Calculated properties

## Ca2N [R-3m]
r2SCAN results
energy of the highest-frequency phonon mode: 59 meV

## La3Mg2Ag3In [Amm2, orthorhombic]
r2SCAN results
energy of the highest-frequency phonon mode: 29 meV

## CaAuSn [Imm2, orthorhombic]
PBEsol + spin-orbit coupling results
energy of the highest-frequency phonon mode: 26 meV

## Mo8P5 [Pm, monoclinic]
r2SCAN results
energy of the highest-frequency phonon mode: 63 meV

## WPt2 [Immm]
r2SCAN results
energy of the highest-frequency phonon mode: 24 meV

## alpha-AlF3 [R-3c, rhombohedral], free carriers (electrons)
PBEsol on HSE06 bands results
energy of the highest-frequency phonon mode: 101 meV

## ordered Ba0.5Ca0.5Ag2 [P6/mmm, hexagonal]
r2SCAN results
energy of the highest-frequency phonon mode: 22 meV

## ordered In0.25Al0.75P [P-43m, cubic], mobile holes (h⁺)
PBEsol on HSE06 bands + spin-orbit coupling results
energy of the highest-frequency phonon mode: 58 meV